DFT results

triiron aluminide in Fm-3m, no. 225, zinc dopant on an iron site (next to 8 Fe), 1 in every 24 substituted / BEEF-vdW / density of states within about 0.4 eV of the Fermi energy 0.953 states/eV per atom / spin polarization ratio near the Fermi energy -48.02 % / maximum spin magnetic moment on a single atom 2.455 Bohr magnetons
Ta13W3 in Amm2, no. 38, neutral interstitial hydrogen, 32-atom host supercell / mBEEF / density of states within about 0.4 eV of the Fermi energy 1.068 states/eV per atom
MnPd2Ga in P4/mmm / HSE06 (remark: doubtful: it relaxed to a cell whose proportions differ from the given one's by over 8%) / density of states within about 0.4 eV of the Fermi energy 0.358 states/eV per atom / spin polarization ratio near the Fermi energy -16.63 % / maximum spin magnetic moment on a single atom 4.482 Bohr magnetons
indium monotelluride-II, ruthenium dopant on an indium site, 1 in every 16 substituted / HSE06 / density of states within about 0.4 eV of the Fermi energy 0.351 states/eV per atom
Cr2NZn in Cmcm, no. 63 / r2SCAN / density of states within about 0.4 eV of the Fermi energy 0.853 states/eV per atom
AlCu2Ni3 in C2/m, no. 12 / HSE06 (remark: doubtful) / density of states within about 0.4 eV of the Fermi energy 0.260 states/eV per atom
Ir6RuV in P4/mmm, no. 123, neutral iridium on the ruthenium site, 32-atom host supercell / LDA / density of states within about 0.4 eV of the Fermi energy 0.929 states/eV per atom
FeGeSc in P4/nmm, no. 129, neutral scandium on the germanium site, 24-atom host supercell / HSE12s / density of states within about 0.4 eV of the Fermi energy 0.445 states/eV per atom / spin polarization ratio near the Fermi energy -17.73 % / net spin magnetic moment per cell 21.27 Bohr magnetons / maximum spin magnetic moment on a single atom 3.305 Bohr magnetons